Computed values

Task: estimate the DFT (r2SCAN) result for L12 ScAl3 (Pm-3m) (at 8 GPa).
Answer: D(E) averaged from about 0.2 eV below to about 0.2 eV above E_F 0.273 states/eV per atom and mean carrier speed at the Fermi energy 8.425 10⁵ m/s

Task: estimate the TPSS result for TaNbO4 (Cmmm, orthorhombic) (pressure: 12 GPa).
Answer: D(E) averaged from about 0.2 eV below to about 0.2 eV above E_F 0.436 states/eV per atom

Task: estimate the DFT (PBEsol) result for Hf3CN2 (Immm, orthorhombic) (same cell size and shape as Ti3CN2).
Answer: D(E) averaged from about 0.2 eV below to about 0.2 eV above E_F 0.215 states/eV per atom

Q: What does DFT (PBEsol) give for a freestanding sheet of TeMoO6 (same cell size and shape as WMoO6) (remark: doubtful)?
A: The D(E) averaged from about 0.2 eV below to about 0.2 eV above E_F is 0.149 states/eV per atom.

Q: What does DFT (PBEsol) give for B2 CoAl (Pm-3m, cubic)?
A: The D(E) averaged from about 0.2 eV below to about 0.2 eV above E_F is 0.400 states/eV per atom, the mean carrier speed at the Fermi energy is 2.930 10⁵ m/s, the intraband plasma frequency ω_p (isotropic average) is 4.022 eV and the product of resistivity and electron mean free path, averaged over directions is 17.10 10⁻¹⁶ Ω m².

Task: estimate the TPSS result for CeTi (R-3m, rhombohedral) (same cell size and shape as CeHf).
Answer: D(E) averaged from about 0.2 eV below to about 0.2 eV above E_F 2.901 states/eV per atom and mean carrier speed at the Fermi energy 1.964 10⁵ m/s

Q: What does rev-vdW-DF2 give for rutile VO2?
A: The D(E) averaged from about 0.2 eV below to about 0.2 eV above E_F is 0.529 states/eV per atom, the spin polarisation near the Fermi level is 90.83 % and the maximum site-projected spin moment is 1.027 μ_B.

Task: estimate the DFT (LDA) result for LiRuIn2 (Fm-3m, cubic) (+4.5% (110) biaxial strain, out-of-plane dimension fixed).
Answer: D(E) averaged from about 0.2 eV below to about 0.2 eV above E_F 0.525 states/eV per atom, mean carrier speed at the Fermi energy 6.117 10⁵ m/s, total energy per atom referenced to zero strain 49.17 meV atom⁻¹ and average in-plane stress (tensile positive) 9.703 GPa